DFT results

Hf-Co-Al compound Hf$_{2}$Co$_{3}$Al (R$\bar{3}$m, no. 166) by r²SCAN → formation energy per atom -0.36 eV atom⁻¹
sodium osmium oxide NaOsO$_{3}$ (P2$_{1}$/m, no. 11) by r²SCAN → formation energy per atom -1.44 eV atom⁻¹
potassium thallium gallium sulfide KTlGa$_{2}$S$_{4}$ (C2/c, no. 15) by r²SCAN+rVV10 → formation energy per atom -1.01 eV atom⁻¹
lithium magnesium indium oxide Li$_{2}$Mg$_{5}$In$_{2}$O$_{9}$ (Cm, no. 8) by r²SCAN+rVV10 → formation energy per atom -2.55 eV atom⁻¹